Simulation summary

Formula, Symmetry, Method, Width of hyperbolic range [eV], Mean interband ε2 from 800 to 2500 nm
Y4Pd2Zn5, P2/m, DFT (r2SCAN), 0.00, 44
Hf2RhCu, P4/mmm, DFT (r2SCAN), 0.00, 27
SrIrGa5, P4/mmm, DFT (r2SCAN), 0.00, 34
BaPd4CuSb2, R-3m, DFT (r2SCAN), 0.32, 26
Ag6Ga5Al, C2/m, DFT (r2SCAN), 0.00, 39
YTiCo, P4/nmm, DFT (r2SCAN), 0.00, 24
BaPd2In, R-3m, DFT (r2SCAN), 0.00, 22
TbPt2In, P6_3/mmc, DFT (r2SCAN), 0.00, 38
Sr2IrGe, Amm2, DFT (r2SCAN), 0.43, 16
Ta2MnFe3, P6_3/mmc, DFT (r2SCAN), 0.00, 61
LaMgNi2Zn2, P-3m1, DFT (r2SCAN), 0.00, 44
Cu4AuZn4, I4/mmm, DFT (r2SCAN), 0.00, 17
CaYIn2, P4/mmm, DFT (r2SCAN), 0.00, 20
Ca2In5Sn5, P-1, DFT (r2SCAN), 0.00, 72
Ti3TaSe8, R-3m, r²SCAN+rVV10, 0.04, 13
LaTa4N6, Cmcm, DFT (r2SCAN), 0.36, 17